Calculated properties

## atomic O adsorbed on TiN(111), with a full layer of O in the places of the next N, 1.08 adsorbates per nm²
RPBE results
remark: an idealized termination; a bond of the surface opens
shortest interfacial O-Ti bond, adsorbate O to substrate Ti: 1.62 Å

## Ir_3/Si(100)-(2×1) with each dimer capped by one OH and one H, all OH groups lying along one side of the row, minimum-energy geometry found, adsorbate–surface reaction allowed
PBEsol results
remark: the same calculation in r2SCAN+rVV10 missed its lab check; an atom lies within the surface; it reacts with the surface, and a lower structure may well be missing
Eb/n relative to isolated adatoms (positive = attractive): 0.50 eV
E_f/atom, referenced to the bulk metal: 0.60 eV
cohesive energy per atom of the adsorbed cluster, including its bonding to the surface, vs. free atoms (positive = bound): 7.77 eV

## In3AlAs4 (P-43m), Ti on In's site, an ordered alloy
DD-RSH-CAM results
remark: this method missed its lab check
max. stable charge state q: 1 e
lowest thermodynamically stable charge state: 0.00 e

## monoclinic HfO2 (P21/c), native oxygen interstitial, total spin moment of 1 μB in the -1 charge state and 0 μB in the -2 charge state
HSE06 results
remark: one charge is never the lowest (negative U); the host also self-traps holes; such barriers missed their lab check, and real ones can be far lower
Marcus barrier for hole capture in charge state -2: 0.02 eV

## bare NiSi(010), in the setting Pnma, whose b is the shortest axis, surface Ni atom (bonded to H and 5 Si, and to Si of the adsorbate; 0.2 Å above the adsorbate-free surface's top heavy atom) beside reacted SiH4 (split into SiH3 (on Ni and Si) and H (on Si)), coverage 0.89 per nm²
r²SCAN ΔSCF on r²SCAN+rVV10 geometries results
remark: its lab check passed, but had no case like this; the thin slab distorts; the surface is metastable, as it has a lower form; its calibration, in a metal, may not carry over; other products may be lower
Ni 2p3/2 binding energy (referenced to the Fermi level, calibrated to one measured line): 853.18 eV

## InGaZnO4 in a low-density amorphous state at 5.24 g/cm³, O vacancy (charge +1; the missing O was bonded to 2 Ga and 1 Zn; nearest metals Ga at 1.7 Å, Ga at 1.8 Å, Zn at 3.3 Å, Ga at 3.9 Å and In at 3.9 Å)
r²SCAN results
remark: not checked against measurements; a learned potential made the glass; this form is never the stable one in HSE06
root-mean-square width of the entire electron spin resonance spectrum arising from indium, gallium and hydrogen hyperfine interactions: 74.9 mT
residual In, Ga and H hyperfine-induced ESR width without the dominant nucleus (SD of the full spectrum about its centre): 14.4 mT
spin participation ratio (as a fraction of a cell of about 170 atoms): 0.038

## the gas-phase dissociation Si(NEtMe)(OMe)2 → Si(OMe)2 + NEtMe
PBE0-D3(BJ)//ωB97X-D3(BJ) results
remark: not checked against measurements
bond dissociation energy (BDE) at 0 K: 1.95 eV

## gaseous Sn(O)H⁻, anion of: hydridooxotin
ωB97M-V//ωB97X-D3(BJ) results
ground-state spin multiplicity (2S + 1): 1

## ZnO:Lu (P63mc, [Lu] = 1.2×10²¹ cm⁻³, 2.78% of Zn sites), neutral dopants in a periodic supercell, undoped r2SCAN lattice parameters, without SOC
TASK on r²SCAN geometries results
remark: the same calculation in HSE06 missed its lab check
computed energy gap change of the dopant-free host with an equal number of excess electrons in a homogeneous neutralizing background: -0.068 eV
increase in the absorption threshold energy on adding the same number of electrons to the undoped host in jellium: 1.225 eV
optical effective mass of the undoped host with the same number of electrons added in a jellium background: 0.458 mₑ
unscreened ħω_p (undoped host, same electron count, jellium background): 1.88 eV

## N replacing O near the interface of an amorphous Al2O3 layer on amorphous InGaZnO4, 6.5 angstroms inside the InGaZnO4 (amorphous) from interface 1
HSE06 results
remark: one site in one model; one charge is only metastable; the glass itself may hold the carrier; includes a wider rearrangement of the stack; its depth differs with its charge; this method missed its lab check
(+1/0) charge transition level above the VBM of amorphous InGaZnO4: 2.98 eV

## the aqueous cleavage of the Ge-Si bond of Ge(OSiH3)(SiH3)2-SiH3 (a cluster model of SiGe under its native oxide) by HF2⁻, 3 further explicit waters, etchant at 1 mol/L, associative path
PBE0-D3(BJ)/SMD//B3LYP-D4 results
remark: this method missed its lab check; the change with temperature is unreliable; ωB97M-V's barriers for Ge and SiGe are far above those from measured etch rates
lg(k/s⁻¹) per bond from Eyring theory at 80 °C and c(etchant) = 1 mol/L: -11.5

## a-HfF4, reaction Hf(CH3)* + F* + Al(CH3)3(g) → Hf(CH3)2* + AlF(CH3)2(g) at a top Hf atom (originally bonded to 6 F), A = 1.39 nm² per surface cell
ωB97M-V//r²SCAN+rVV10 results
remark: not checked against measurements; one site of one small amorphous model
energy change on ligand uptake: 0.29 eV

## splitting of chemisorbed CH2NH2 into adsorbed CH2NH and a hydrogen adatom on Al-terminated Al3Ti(110)
rev-vdW-DF2 results
stretched N-H bond length in the TS geometry (bond breaking): 1.45 Å
magnitude of the TS imaginary frequency with the slab atoms held fixed: 1218 cm-1
ZPE difference between transition state and initial state: -0.21 eV

## amorphous In-Ga-Zn oxide (In:Ga:Zn = 3:1:1), In atom (bonded to 5 O and 1 H; to 6 O without the defect; 1.84 Å from the defect) at an O vacancy holding two H (charge 0; as two H on metals; the missing O was bonded to 3 In; nearest metals In at 2.0 Å, In at 2.2 Å, In at 2.5 Å, Zn at 2.6 Å and In at 3.6 Å)
r²SCAN results
remark: not checked against measurements; a learned potential made the glass; with the core hole its sign may differ
initial-state In 1s core-level shift (CLS) from the mean In binding energy in the defect-free film: 0.00 eV
In 1s BE shift (initial state only, same atom, defective minus pristine): -0.29 eV

## coincidence interface of Ru(0001) with N-terminated WC-type TaN(0001), near-coincidence 16:13 cell, rotated through 13.9°, TaN layer under 2.2% and 2.2% in-plane strain
PBEsol results
remark: the same calculation in r2SCAN missed its lab check; an idealized interface; the parted face is only metastable
work of adhesion (W_adh): 3.38 J/m2

## first intermediate in the aqueous cleavage of the Si-N bond of SiF-NH at a corner of the cage Si4(NH)6, whose other corners bear H (a cluster model of silicon nitride) by H3PO4, 3 further explicit waters, etchant at 1 mol/L, associative path; at this point: adduct
ωB97M-V/SMD//B3LYP-D4 results
Si-N WBO (bond to leaving group): 0.77
IAO charge on the central Si atom: 1.80 e
IAO-derived partial atomic charge on the N being displaced: -1.20 e
Wiberg bond index (WBI) for the new Si-O bond: 0.52